First-principles data

Mg₂FeRuO₆ [R3, #146]; r2SCAN+U; site-resolved magnetic moment (Fe) 3.85 μ_B; site-resolved magnetic moment (Ru) -1.46 μ_B
Ti4RuIr3 [Fmmm]; r2SCAN; stiffness matrix element C44 79.3 GPa; stiffness matrix element C55 75.4 GPa; stiffness matrix element C66 85.9 GPa